Task: estimate the RPBE result for diffusion of the pair of substitutional P and a vacancy on Si sites along the (103)[010] symmetric tilt grain boundary in C11b MoSi2 (remark: not checked against measurements).
Answer: energy barrier to migration along [010] 1.63 eV, energy barrier to migration along [-301] 2.05 eV, migration barrier along the easiest direction, referenced to bulk 0.86 eV and migration barrier in the easiest direction minus the bulk's, plus the segregation energy -0.46 eV

Task: estimate the r²SCAN result for Sb migration by the vacancy mechanism in TaN [P-6m2] (on N's site, paired with a vacancy of N) (remark: not checked against measurements; a structure wasn't relaxed in its final electronic state; activation energies built on it missed their lab check).
Answer: migration energy in the (001) plane 4.68 eV, upper bound on the migration barrier for three-dimensional diffusion 6.57 eV and highest saddle-point energy for solute jumps, relative to the most stable solute–vacancy pair 4.64 eV

Task: estimate the PBEsol result for diffusion of the pair of substitutional B and a vacancy on Si sites along the (101) twin boundary in C54 TiSi2 (with a the shortest axis and c the longest) (remark: not checked against measurements).
Answer: energy barrier to migration along [010] 2.05 eV, energy barrier to migration along [-101] 1.61 eV, migration barrier along the easiest direction, referenced to bulk 0.64 eV and migration barrier in the easiest direction minus the bulk's, plus the segregation energy -0.94 eV